DFT results

Formula, Space group, Case, Theory, Density of states within about 0.4 eV of the Fermi level [states/eV per atom]
monoclinic Sc₃Cu₄Ge₄, C2/m, "zirconium replacing scandium (Zr_Sc) (6-fold site), 1 in 9", r2SCAN, 0.233
tetragonal MgNi₂P₂, I4/mmm, -, r2SCAN, 0.415